First-principles data

DFT (LDA) gives brookite TiO2 with 2 Y for Ti and 1 O vacancy in 8 formula units (lowest arrangement found, stress-free) (remark: the same calculation in r2SCAN+rVV10 missed its lab check; the brookite cell is partly reconstructed; these methods wrongly put other TiO2 phases below rutile; the brookite cell's phonons weren't tested) an energy relative to rutile of -172.2 meV per formula unit.
DD-r2SCAN gives Sc on La's site in hexagonal La2O3 (P-3m1) (in its lowest form at each charge) (remark: the supercell may bias an open shell's anisotropy; unreliable, as a carrier is only weakly bound; not checked against measurements) a lowest principal elastic dipole moment at charge -1 and E_F = E_v (positive sign: defect expands the lattice) of -5.0 eV, a middle of the three eigenvalues of the elastic dipole P, charge state q = -1, Fermi level pinned at the VBM, P > 0 for expansion of -3.5 eV and an elastic dipole tensor, max. principal value (q = -1, E_F at VBM, > 0 for expansion) of -2.0 eV.
HSE06 on r2SCAN geometries predicts that an O atom (bonded to 2 Ga and 2 Zn; 3.80 Å from the defect) at interstitial H (charge -1; as H on metal; nearest metals In at 1.8 Å, Zn at 2.2 Å, Zn at 2.9 Å, Zn at 2.9 Å and Ga at 3.1 Å) in amorphous indium gallium zinc oxide with an atomic ratio of In:Ga:Zn = 1:3:2 (remark: such values missed their lab check; a learned potential made the glass; usually not the lowest form at this charge; includes a lasting rearrangement of the glass) has a ¹⁷O quadrupole coupling constant (C_Q) of 4.08 MHz.
harmonic transition-state theory on RPBE//rev-vdW-DF2 predicts that the reaction CH3CH2CH2* → CH3CHCH2* + H* on Cu(111) has a lg(k_fwd/s⁻¹) at 200 °C of 4.8, a lg(k_fwd/s⁻¹) at 300 °C of 6.2, a lg(k_fwd/s⁻¹) at 400 °C of 7.1 and a 300 °C reverse rate constant per site at unit coverages, log10(k/s⁻¹) of 6.8.
rev-vdW-DF2 with HSE06 band edges gives a substitutional La impurity at the Ge site (La_Ge) in α-germanium monotelluride (using elemental reference phases for the atomic chemical potentials) (remark: not checked against measurements) a formation energy with the Fermi level at midgap of -2.43 eV and a q minimizing the formation energy E_f(q) at E_F = E_g/2 above the VBM of 1 e.
a collision-limit estimate on ωB97M(2)//PBE0-D3(BJ) gives the gas-phase reaction BiI → Bi + I (remark: not checked against measurements; spin-orbit coupling is treated only roughly) a log10 of an upper bound on the high-pressure rate constant in s⁻¹ at 200 °C of -7.1, a log10 of an upper bound on the high-pressure rate constant in s⁻¹ at 300 °C of -3.4 and a log10 of an upper bound on the high-pressure rate constant in s⁻¹ at 400 °C of -0.7.
r2SCAN-D4//ωB97X-D3(BJ) predicts that the gas-phase dissociative electron attachment e⁻ + TaCl4(NHtBu) → TaCl3(NHtBu) + Cl⁻ (remark: not checked against measurements) has a 0 K thermochemical limit for the reaction of 0.30 eV.
rev-vdW-DF2 on r2SCAN+rVV10 geometries predicts that one N2 molecule in non-crystalline SiO2 (at the bottleneck of one simulation cell, within a ring of 9 Si and 9 O, centered 2.58 Å from the nearest atom of the unperturbed glass, shortest contact N···O 2.75 Å) (remark: not checked against measurements; a learned potential made the glass) has a permeation activation energy E_P (maximum along the most favorable pathway through the glass, measured from the free gas) of 0.13 eV and an energy barrier for diffusion along the easiest path through the glass (highest point minus lowest-energy site) of 0.37 eV.
optB88-vdW//rev-vdW-DF2 gives the reaction Rh(acac)(CO)2(g) + 27/2 H2O2(g) → Rh(s) + 7 CO2(g) + 17 H2O(g) (acac: acetylacetonate) (remark: this method missed its lab check, putting depositions too far uphill) a reaction energy without zero-point or thermal corrections of -42.08 eV, a Gibbs reaction energy at 200 °C, all gases at 1 bar each of -48.33 eV, a Gibbs reaction energy at 300 °C, all gases at 1 bar each of -49.56 eV and a Gibbs reaction energy at 400 °C, all gases at 1 bar each of -50.76 eV.
harmonic transition-state theory on r2SCAN+rVV10//rev-vdW-DF2 predicts that the surface reaction BH2N(C(CH3)(NCH3))(CH3)(ads) → Me-amd(ads) + BH2(ads) on Ru(10-15) (Me-amd: N,N'-dimethylacetamidinate) (remark: the same calculation in rev-vdW-DF2 missed its lab check on barriers) has a lg(k_fwd/s⁻¹) at 200 °C of 5.4, a lg(k_fwd/s⁻¹) at 300 °C of 6.9, a lg(k_fwd/s⁻¹) at 400 °C of 7.9, a 300 °C reverse rate constant per site at unit coverages, log10(k/s⁻¹) of 1.5 and a log10 of the reactive sticking probability at 300 °C of 0.0.
DFT (r2SCAN) predicts that an O atom (bonded to 2 In, 1 Ga and 1 Zn; to 2 In and 1 Ga without the defect; 3.88 Å from the defect) at an O vacancy (charge 0; the missing O was bonded to 1 In, 1 Ga and 1 Zn; nearest metals Ga at 1.5 Å, In at 1.7 Å, Zn at 2.0 Å, Ga at 3.1 Å and Zn at 3.5 Å) in amorphous indium gallium zinc oxide with an atomic ratio of In:Ga:Zn = 2:1:1 (remark: not checked against measurements; a learned potential made the glass; with the core hole its sign may differ) has an initial-state oxygen 1s core-electron binding energy minus its mean value in the film without defects of 0.27 eV and an initial-state oxygen 1s core-electron binding energy minus that of the same atom without the defect of 0.03 eV.
LAK on r2SCAN geometries gives a Ga atom (bonded to 5 O; 2.48 Å from the defect) at interstitial H (charge +1; as a hydroxyl; nearest metals Zn at 2.3 Å, Zn at 2.4 Å, Ga at 2.5 Å, In at 2.9 Å and In at 2.9 Å) in amorphous indium gallium zinc oxide with an atomic ratio of In:Ga:Zn = 2:1:3 (remark: such values missed their lab check; a learned potential made the glass; the sign means little, as η is near 1) a ⁷¹Ga C_Q of 24.9 MHz.
hybrid DFT (HSE06) predicts that a N interstitial (N_i) in IGZO (InGaZnO4) (P2/m) (cation-ordered cell, minimum-energy defect configuration for every charge state) (remark: not checked against measurements) has a trace of the relaxation volume tensor for q = +2, E_F at the VBM of 18.1 Å3 and a defect relaxation volume in charge state +2 at E_F = E_CBM of 25.5 Å3.
HSE06 ΔSCF on r2SCAN+rVV10 geometries gives a Cl atom (bonded to Al; accepting an H bond from O) of intact adsorbed AlMe2Cl on dimerized Si(100) (2×1) fully covered by OH/H pairs, one per dimer, with the OH groups in line along one side of the row (at a coverage of 0.85/nm²) (remark: its lab check passed, but had no case like this) a binding energy E_b of the chlorine 2p3/2 level with respect to the vacuum level of the surface without adsorbates (calibrated to one measured line) of 203.14 eV.
HSE06 on r2SCAN geometries gives an In atom (bonded to 5 O and 1 H; to 6 O without the defect; 2.10 Å from the defect) at an O vacancy holding two H (charge 0; as two H on metals; the missing O was bonded to 2 In and 1 Zn; nearest metals Zn at 1.9 Å, In at 2.0 Å, In at 2.1 Å, In at 3.1 Å and In at 3.4 Å) in amorphous In-Zn-O with In:Zn = 1:1 (remark: such values missed their lab check, which had only other elements; a learned potential made the glass; includes a lasting rearrangement of the glass; the sign means little, as η is near 1) an indium-115 quadrupolar coupling C_Q of -334 MHz.
HSE06 on r2SCAN+rVV10 geometries gives yttrium and germanium co-doped monoclinic Hf0.5Zr0.5O2 (P21/c) on 6.25% and 3.12% of cation sites respectively, with 1.56% of O sites vacant for charge compensation (0 GPa, Zr15Hf14Y2GeO63 quasirandom supercell, single configuration) (remark: not checked against measurements) a ΔE_HOMO relative to the polar Pca2_1 phase, aligned at the anions of 0.01 eV and a CBO with respect to the polar Pca21 phase, aligned at the anions of 0.14 eV.